* Ti$_4$PdPtNi$_2$Si$_4$ (Pm, no. 6): DFT (LDA) (remark: doubtful: it includes the strain energy of another functional's geometry) energy of mixing from Ti2PtNiSi2 and Ti2PdNiSi2 in the Pmc21 structure -0.089 meV/atom